Simulation summary

- substitutional Si (Ni site) at the (111) twin boundary of NiSi in the MnP structure, 2.63 solute atoms per nm²: LAK + Landauer transport (remark: the same calculation in r2SCAN missed its lab check on pure metals' clean boundaries; may not be converged) change in specific resistance relative to the clean grain boundary 0.1 fΩ m², area-specific resistance 1.73 fΩ m², average reflection probability R 51.2 %, Landauer conductance per unit area 0.2963 ×10¹⁵ S/m²
- a-In-Ga-O (cation ratio In:Ga = 2:1), In atom (neighbours O at 2.04, 2.06, 2.14, 2.28 and 2.30 Å; nearest metal Ga at 3.29 Å; 5.08 Å from the defect) at an O vacancy (charge +1; the missing O was bonded to 1 In and 2 Ga; nearest metals Ga at 2.1 Å, Ga at 2.5 Å, In at 2.6 Å, In at 3.3 Å and Ga at 3.3 Å): r²SCAN (remark: a learned potential made the glass; it may ionize in a larger cell; this form is never the stable one in HSE06) s-orbital spin population in the atom's PAW sphere 0.008 electrons, p spin population ρp inside the atom's PAW sphere 0.003 electrons, d-projected spin population within the atomic PAW sphere 0.001 electrons
- Nb- and N-doped o-HfO2 (Pca2₁), Nb on 12.5% of cation sites and N on 6.25% of anion sites, stress-free, one quasi-random Hf28Nb4O60N4 cell: r²SCAN (remark: not checked against measurements) a 5.241 Å, cell parameter b 5.012 Å, c-axis length 5.054 Å
- diamond (carbon), point defect Cl_C, charge -2, spin 1/2, about Cs symmetry, nucleus: C with 4 C at 1.53 to 1.54 Å, 3.73 Å from the atom with the most spin, mean of 2 alike: PBEsol on HSE06 geometries isotropic HFCC for ¹³C 19.8 MHz, ¹³C anisotropic hyperfine parameter b (A∥ = a + 2b) 1.01 MHz, N↑ − N↓ in the atom's Voronoi cell 0.011 electrons
- pair of neutral Cu and Sn atoms in vacuum, lowest electronic state found, head-on collision, by centre-of-mass energy: scalar-relativistic MP2 (remark: not checked against measurements) closest-approach distance at 1 eV 1.851 Å, closest-approach distance at 3 eV 1.753 Å, closest-approach distance at 10 eV 1.571 Å, closest-approach distance at 30 eV 1.351 Å, closest-approach distance at 100 eV 1.100 Å, closest-approach distance at 300 eV 0.869 Å
- single Cu atom adsorbed on Au(111) at a biaxial strain of −3%: r2SCAN+rVV10 (remark: not checked against measurements) hopping diffusion barrier E_hop along the lowest-barrier direction 0.059 eV
- gas-phase electron-impact dissociative ionization SnH2(AsH3) + e⁻ → H⁺ + SnH(AsH3) + 2e⁻: B2GP-PLYP-D3(BJ)//ωB97X-D3(BJ) (remark: not checked against measurements) thermodynamic threshold energy at 0 K 16.16 eV
- a-Ga-Zn-O (cation ratio Ga:Zn = 1:1), O atom (bonded to 3 Ga and 1 Zn; to 2 Ga and 1 Zn without the defect; 3.52 Å from the defect) at interstitial H (charge -1; as a hydroxyl; nearest metals Ga at 2.4 Å, Zn at 2.4 Å, Ga at 2.7 Å, Ga at 2.8 Å and Ga at 2.8 Å): HSE06 on r2SCAN geometries (remark: such values missed their lab check; a learned potential made the glass; metals trap two of the electrons, and in HSE06 such forms are almost never as stable as charge +1; includes a lasting rearrangement of the glass; the sign means little, as η is near 1) C_Q (e²qQ/h) of ¹⁷O 2.90 MHz
- dissociative attachment (e + SbO → Sb⁻ + O, gas phase): PBE0-D3(BJ)//ωB97X-D3(BJ) (remark: not checked against measurements) thermodynamic threshold energy at 0 K 2.96 eV
- Co at the coincidence interface of Cu(111) with Si-terminated 3C-SiC(111), one solute atom per 0.72 nm², matched at 13:9 surface cells, rotated by 13.9°, SiC strained by -1.4% and -1.4%: PBEsol (remark: the same calculation in r2SCAN missed its lab check; an idealized interface, with no sites tried inside the SiC; the conductor would break within itself first; includes a transfer of charge that parted faces wouldn't have) effect of solute on work of separation, per solute atom, Rice-Wang (positive = cohesion-enhancing, negative = embrittling), SiC-side fracture surface carrying the solute 0.12 eV
- bare (111)-oriented iridium surface, Cl atom (in Cl2Si; bonded to Si) of reacted SiH2Cl2 (split into Cl2Si (on Ir) and 2 × H (on Ir)), coverage 0.98 per nm²: PBEsol ΔSCF on r2SCAN+rVV10 geometries (remark: not checked against measurements; other products may be lower) Cl 2p3/2 core-electron binding energy shift (ΔCEBE) relative to Cl bound to Si in an isolated SiH2Cl2 molecule once the adsorbate-free substrate's work function is added -1.76 eV
- gas-phase dissociation WO2(OMe) → WO(OMe) + O: r2SCAN-D4//ωB97X-D3(BJ) (remark: not checked against measurements) bond dissociation energy (BDE) at 0 K 7.44 eV
- dissociative electron capture by gaseous Ir(O)H2 to give Ir(O)H + H⁻: CCSD(T)//ωB97X-D3(BJ) (remark: not checked against measurements; some of this molecule's thresholds have a large triples correction) thermodynamic threshold energy at 0 K 2.19 eV
- β-gallium sesquioxide, (Li_Ga + Li_i) complex, in its lowest form at each charge: HSE06 (remark: not checked against measurements) minimum principal component of the elastic dipole tensor, charge state -1, Fermi level at the valence band maximum (positive for expansion) 2.3 eV, intermediate principal component of the defect elastic dipole in charge state -1, Fermi energy at the valence-band maximum, positive for a defect that expands the host 6.4 eV, most positive principal value of the elastic dipole tensor for charge state -1, Fermi level pinned at the VBM (positive for an expansive defect) 12.4 eV
- amorphous Al2O3 with 7.2 OH per nm², reaction BuPO3H2 → O2P(OH)Bu* + H* (by O-H scission; BuPO3H2 = butylphosphonic acid), 1.11 nm² cell: optB88-vdW//r2SCAN+rVV10 (remark: r2SCAN+rVV10 missed its lab check on barriers; one patch of a glass that a learned potential made; other bonds change too; the slab has a lower form) activation barrier from the adsorbed state 0.83 eV, transition-state energy relative to the separated reactants -1.79 eV
- scission of surface-bound CHCCHCHC into surface-bound CCHCHC and CH on Ni(111): optB88-vdW//rev-vdW-DF2 (remark: not checked against measurements) energy change of the surface reaction, each species adsorbed on its own 0.43 eV